At the GW (G₀W₀@r2SCAN) level, ZnV2O4 (I41/a) shows a calculated least direct gap of 1.30 eV, a calculated band gap with spin-orbit coupling of 1.25 eV, a quasiparticle weight at valence top of 0.62 and a quasiparticle weight at conduction bottom of 0.62.

According to r2SCAN+rVV10, Dy6NiCl10 (P-1) has a nearest neighbours (Dy–Ni) of 2.56 Å and a nearest neighbours (Dy–Cl) of 2.65 Å.

According to r²SCAN, Mn15Co4Ga (P4/mmm) has a states at the Fermi level per eV per atom of its element (Mn 3d) of 0.67, a states at the Fermi level per eV per atom of its element (Co 3d) of 0.34, a states at the Fermi level per eV per atom of its element (Ga 4s) of 0.091 and a states at the Fermi level per eV per atom of its element (Ga 4p) of 0.33.

According to r²SCAN, Y2CuS4 (P21/c) has a distance to the next valence band of 0.00 eV.

At the r2SCAN+rVV10 level, Pr2Br5 (P21/m) shows a bulk over shear modulus of 1.76, a longitudinal sound speed of 3.15 km/s, a transverse sound speed of 1.79 km/s, a mean sound speed of 1.99 km/s, a Debye temperature of 188 K and a minimum lattice thermal conductivity of 0.38 W/(m K).

At the r2SCAN + spin-orbit coupling level, K2NaIrF6 (Fm-3m) shows a valence split off energy of 0.75 eV, a valence spin splitting of 0.00 meV, a valence spin splitting coefficient α of 0.00 eV Å, a conduction spin splitting of 0.00 meV and a conduction spin splitting coefficient α of 0.00 eV Å.

According to r²SCAN, Ti8NiAg3 (P4/mmm) has a net magnetic moment of 0.0 μB/atom.

According to r²SCAN, IrPdGa2 (P4/mmm) has a mean Bader charge (Ir) of -0.92 e, a mean Bader charge (Pd) of -0.49 e and a mean Bader charge (Ga) of 0.70 e.

At the r2SCAN + spin-orbit coupling level, C14H14BrF3O2 (P-1) shows a valence spin splitting of 0.00 meV, a valence spin splitting coefficient α of 0.00 eV Å, a conduction spin splitting of 0.00 meV and a conduction spin splitting coefficient α of 0.00 eV Å.

At the r2SCAN+rVV10 level, CuScTe2 (C2/m) shows a calculated band gap of 0.3 eV.

At the r²SCAN level, YAuIn (P63/mmc) shows a colour CIELAB (L*) of 83, a colour CIELAB (a*) of 0.00, a colour CIELAB (b*) of 3 and a colour CIELAB (C*) of 3.

At the r²SCAN level, LiBaGdO3 (Cmcm) shows a hole mass (along a) of 2.3 m_e, a hole mass (along b) of 2.8 m_e and a hole mass (along c) of 7.6 m_e.

According to r2SCAN+U, Mn2Fe3Sb(PO4)6 (R3) has a hole mass (in the ab plane) of 8.4 m_e and a hole mass (along c) of 2.4 m_e.

At the r²SCAN level, TaRhPd6 (I4/mmm) shows a formation energy of -0.3 eV/atom.

According to r²SCAN, MoPd (Pmma) has a mean Bader charge (Mo) of 0.61 e and a mean Bader charge (Pd) of -0.61 e.

At the r2SCAN+U level, Co2ThPaO8 (I-4m2) shows a distance to the next valence band of its spin of 0.13 eV.

At the r²SCAN level, Ca3Ag3Sb2P (P-62m) shows a shear modulus of 35.0 GPa, a Young's modulus of 87.5 GPa, a Poisson ratio of 0.25, a density of 5.67 g/cm³, a hydrostatic bulk modulus of 58.7 GPa and a universal anisotropy index of 0.00.

According to r²SCAN, NiTi2Te4 (C2/m) (remark: metallic, and in good metals electrons carry most of the heat) has a bulk over shear modulus of 1.35, a longitudinal sound speed of 3.72 km/s, a transverse sound speed of 2.27 km/s, a mean sound speed of 2.51 km/s, a Debye temperature of 262 K and a minimum lattice thermal conductivity of 0.56 W/(m K).

According to r²SCAN, Ti2CrCu (P4/mmm) has an interband ε2 (3 eV) of 20 and an interband ε2 (5 eV) of 10.

At the HSE06 level, Cu2NiTeO6 (I212121) shows a calculated band gap of 3.0 eV.

At the r2SCAN+rVV10 level, AuBi2As (R-3m) shows an interband ε2 (0.5 eV) of 94, an interband ε2 (0.75 eV) of 102, an interband ε2 (1 eV) of 59, an interband ε2 (1.25 eV) of 50, an interband ε2 (1.5 eV) of 35 and an interband ε2 (2 eV) of 16.

According to r²SCAN, Th3Ge2 (P4/mbm) has a width of hyperbolic range of 0.00 eV and a mean interband ε2 from 800 to 2500 nm of 47.

According to r2SCAN+rVV10, Pt2SnO6 (C2/m) has a bulk modulus of 94 GPa.

At the r2SCAN+rVV10 level, Y2Se (P-3m1) shows a nearest neighbours (Y–Se) of 2.88 Å.